Pb2SbNbO6 (Amm2, #38), -1.2% biaxial strain in the (001) plane by PW91 => volume 17.6 Å³ per atom